Simulation summary

Task: estimate the r2SCAN+rVV10 result for 4H-SiC(0001), with one H on each top Si atom, after adsorbing 6.1 O per nm² (simulation cell with a 0.98 nm² cross-section parallel to the surface) (remark: a rebuilt layer, which a real surface needn't reach; from a provisional projection; on the hexagonally stacked one of this polytype's two terraces; this coverage is unstable against its neighbours, or a lower structure was missed).
Answer: mean ICOHP of the intact Si–C back bonds before modification, for surface Si bonded to 1 O of the added atoms -7.08 eV and mean ICOHP of the intact Si–C back bonds after modification, for surface Si bonded to 1 added O -7.39 eV